{"compound": "Pd5Ag", "space_group": "P4/mmm", "system": "(101) surface, 10.7 Å film", "method": "HISS", "N(E) within ~0.2 eV of E_F [states/eV per atom]": 0.695}
{"compound": "ScAuIn", "space_group": "P-62m", "system": "(10-10) surface, 17.6 Å film", "method": "HSE06", "N(E) within ~0.2 eV of E_F [states/eV per atom]": 0.358}
{"compound": "barium silicide BaSi2", "space_group": "P6/mmm", "method": "LDA", "N(E) within ~0.2 eV of E_F [states/eV per atom]": 0.591, "Fermi-surface average of v_F [10⁵ m/s]": 5.607}
{"compound": "titanium antimonide Ti3Sb", "space_group": "Pm-3m", "method": "PBEsol", "N(E) within ~0.2 eV of E_F [states/eV per atom]": 1.466, "Fermi-surface average of v_F [10⁵ m/s]": 2.343}
{"compound": "barium magnesium silver silicide BaMg2AgSi", "space_group": "I4mm", "system": "(1 0 0) surface plane, 4.5 Å thin film", "method": "r2SCAN+SOC", "N(E) within ~0.2 eV of E_F [states/eV per atom]": 0.471}
{"compound": "Sc-Pd-Sn compound Sc2Pd2Sn", "space_group": "P4/mbm", "system": "(1 0 0) surface plane, 3.7 Å thin film", "method": "MS1", "N(E) within ~0.2 eV of E_F [states/eV per atom]": 0.426}
{"compound": "Ga4AlPSb4", "space_group": "R3m", "method": "PBEsol", "N(E) within ~0.2 eV of E_F [states/eV per atom]": 0.039, "Hill shear modulus [GPa]": 31.50, "Hill Young's modulus E_H [GPa]": 79.54, "elastic stiffness coefficient c11 [GPa]": 100.9, "elastic stiffness coefficient c12 [GPa]": 35.64, "elastic stiffness coefficient c13 [GPa]": 29.17}
{"compound": "Co-Ni compound Co3Ni", "space_group": "Pm-3m", "system": "(1 1 1) surface plane, 6.0 Å thin film", "method": "rev-vdW-DF2", "remark": "doubtful", "N(E) within ~0.2 eV of E_F [states/eV per atom]": 1.331, "spin polarization around the Fermi energy [%]": -63.84}